DFT results

Calculations on Y2S3 (yttrium sesquisulfide) in Fddd, no. 70 (+2% equibiaxial strain in (001), other strain components zero) with r2SCAN yield a me* of 0.52 mₑ.

Calculations on SiBr4 (tetrabromosilane) in I-43m, no. 217 (at 2 gigapascals) with r2SCAN yield a me* of 1.01 mₑ.

Calculations on Mo2W2SeTe7 in P3m1, no. 156 (+2% [1-100] uniaxial strain) with GLLB-SC yield a me* of 0.68 mₑ.

Calculations on Ba4Al6O12Se in I-43m with PBEsol yield a me* of 0.40 mₑ.